InNYZr₂ in P4/mmm, tetragonal | r2SCAN | Zr–N nearest-neighbor distance 2.25 angstrom | Y–N nearest-neighbor distance 2.40 angstrom | Y–In nearest-neighbor distance 3.19 angstrom
Eu₂O₂S in P-3m1, trigonal | r2SCAN | n(Eu 5d) per atom summed over filled states 1.4 | occupied Eu 5d band centre relative to E_F -2.89 eV | n(Eu 4f) per atom summed over filled states 6.3 | occupied Eu 4f band centre relative to E_F -1.19 eV | n(O 2p) per atom summed over filled states 4.8 | occupied O 2p band centre relative to E_F -2.57 eV
La₆P₂SbSe₃ in C2/m, monoclinic, 121Sb Mössbauer parameters | r2SCAN+rVV10 | Sb isomer shift relative to InSb 1.12 mm/s | nuclear quadrupole coupling constant of antimony -0.73 mm/s | electric field gradient V_zz at Sb 1.67 ×10²¹ V/m² | Sb-site field-gradient asymmetry parameter 0.27
HgGaAlSe4 in I-4 | HSE06 | calculated minimum direct energy gap 2.30 eV | calculated fundamental gap including spin–orbit effects 2.16 eV | calculated direct band gap with SOC 2.16 eV
LiCeCuP2 in P3m1 | r2SCAN | n(Ce 5d) per atom summed over filled states 2.4 | n(Ce 4f) per atom summed over filled states 1.0 | Ce 4f-band center vs. VBM (occupied states) -0.69 eV | n(Cu 3d) per atom summed over filled states 9.7 | Cu 3d-band center vs. VBM (occupied states) -2.44 eV | n(P 3p) per atom summed over filled states 4.0
Al₃Ni₄Si in P4/mmm, tetragonal | r2SCAN | average imaginary part of the interband relative permittivity (800–2500 nm) 9.9
C₁₀H₁₆Cl₆ in C2/c, monoclinic | r2SCAN+rVV10 | elastic stiffness C46 1.9 GPa
AmF₅Ra in C2/c, monoclinic | r2SCAN | m_e* at 2° from the (100) plane normal 33 m₀
LaRhZn in Pnma | r2SCAN | n(La 5d) per atom summed over filled states 2.4 | occupied La 5d band centre relative to E_F -2.42 eV | n(La 4f) per atom summed over filled states 0.2 | occupied La 4f band centre relative to E_F -1.82 eV | n(Rh 4d) per atom summed over filled states 8.5 | occupied Rh 4d band centre relative to E_F -2.28 eV
Ag₃Br₂CrF₆ in P-1, triclinic | r2SCAN+U | Ag 4d PDOS at E_F (states/eV/Ag atom) 0.44 | Cr 3d PDOS at E_F (states/eV/Cr atom) 0.22 | Br 4p PDOS at E_F (states/eV/Br atom) 0.65 | F 2p PDOS at E_F (states/eV/F atom) 0.059
Hf₂Pt₉Sn in P4/mmm, tetragonal | r2SCAN | reflectance at a wavelength of 450 nm 59 % | reflectance at a wavelength of 550 nm 59 % | reflectance at a wavelength of 633 nm 55 % | reflectance at a wavelength of 650 nm 55 %
LaAg3Si2 in C2/m | r2SCAN | volume-specific absorption cross-section σ_abs/V of a small sphere in H₂O (400–700 nm) 17 μm²/μm³ | volume-specific absorption cross-section σ_abs/V of a small sphere in H₂O (700–1350 nm) 7.1 μm²/μm³
ScHfZr2 in R3m | r2SCAN | density of states at the Fermi level with spin-orbit coupling 1.08 per eV per atom | atomisation energy per atom including spin-orbit effects 5.26 eV/atom
cadmium indium telluride in I-42m, tetragonal | r2SCAN+rVV10 | E_hull 0.0 meV/atom | cohesive energy 2.85 eV/atom | ρ_calc 5.76 g/cm³ | DFT+SOC formation energy -0.466 eV/atom [experimental value: CdIn2Te4 (defect chalcopyrite, I-4): density 5.9 g/cm³]
Br₂GeTb₂ in P-3m1, trigonal | r2SCAN+rVV10 | VB1–VB2 splitting 0.00 eV
Ga₄In₂O₉ in P-3c1, trigonal | r2SCAN | CBM effective mass 0.23 m₀
ScNb2C2 in C2/c | r2SCAN | average QTAIM charge of Sc 1.60 e | average QTAIM charge of Nb 1.18 e | average QTAIM charge of C -1.98 e
Cl₂Lu₂O₇Ta₂ in C2/m, monoclinic | r2SCAN | average volume per atom 13.8 A^3/atom
Pt8Zn in I4/mmm | r2SCAN | average QTAIM charge of Pt -0.10 e | average QTAIM charge of Zn 0.83 e
CoMg₆MnO₈ in P4/mmm, tetragonal | r2SCAN+U | elastic stiffness C11 294 GPa | elastic stiffness C12 107 GPa | elastic stiffness C13 105 GPa | elastic stiffness C33 296 GPa | elastic stiffness C44 132 GPa | elastic stiffness C66 131 GPa
Ga₂Pt₂Sr in I4/mmm, tetragonal | r2SCAN | ε′(633 nm) -6.8 | optical dielectric constant (imaginary part, 633 nm) 20
GePtRh₂ in Cmcm, orthorhombic | r2SCAN | n(Ge 4p) per atom summed over filled states 2.6 | occupied Ge 4p band centre relative to E_F -4.90 eV
Sc2Rh3Ir3B4 in P2/m | r2SCAN | unscreened plasma frequency 3.73 eV | Fermi velocity v_F (rms) 4.99 ×10⁵ m/s | interconnect figure of merit ρλ 19.7 ×10⁻¹⁶ Ω m² | ħω_p,min 3.39 eV | highest plasma frequency ω_p in any direction 4.25 eV | resistivity–mean free path product along the best axis 13.4 ×10⁻¹⁶ Ω m²
LiNaRbSb in R3m, rhombohedral | HSE06 | calculated minimum direct energy gap 0.72 eV | calculated fundamental gap including spin–orbit effects 0.48 eV | calculated direct band gap with SOC 0.53 eV
C₈H₁₁Cl₂CuN₂ in P-1, triclinic | r2SCAN+rVV10 | elastic stiffness C44 11.0 GPa | elastic stiffness C55 9.7 GPa | elastic stiffness C66 11.4 GPa | elastic stiffness C14 -3.2 GPa | elastic stiffness C15 -1.1 GPa | elastic stiffness C16 6.5 GPa
pyrochlore In₂Ir₂O₇ | r2SCAN | elastic stiffness C11 361 GPa | elastic stiffness C12 146 GPa | elastic stiffness C44 77.8 GPa
Ce₆O₁₂W in R-3, rhombohedral | r2SCAN+U | electric field gradient V_zz at W -11.4 ×10²¹ V/m² | W-site field-gradient asymmetry parameter 0.00
B₄BiMn₃O₁₂ in C2, monoclinic | r2SCAN+U | elastic stiffness C46 -5.9 GPa
C₁₄H₁₅ClO₂ in P2₁, monoclinic | r2SCAN+rVV10 | elastic stiffness C44 4.9 GPa | elastic stiffness C55 5.4 GPa | elastic stiffness C66 3.5 GPa | elastic stiffness C15 1.8 GPa | elastic stiffness C25 2.1 GPa | elastic stiffness C35 2.0 GPa
MgRh5Al4 in P4/mmm | r2SCAN | electronic DOS at the Fermi energy 0.15 per eV per atom
As₂Rb₂Sn in Ibam, orthorhombic | r2SCAN+rVV10 | electric field gradient V_zz at As -20.9 ×10²¹ V/m² | As-site field-gradient asymmetry parameter 0.59 | magnitude of the As quadrupole coupling constant 157 MHz | highest NQR transition frequency for As 83.1 MHz
CaVSb2O8 in Cmmm | r2SCAN+U | average QTAIM charge of Ca 1.60 e | average QTAIM charge of V 2.27 e | average QTAIM charge of Sb 3.06 e | average QTAIM charge of O -1.25 e